{"formula": "Fe₂O₃", "case": "(100) film, film thickness ~10 Å", "xc": "DFT (PBEsol)", "net spin moment [μ_B/atom]": 0.67}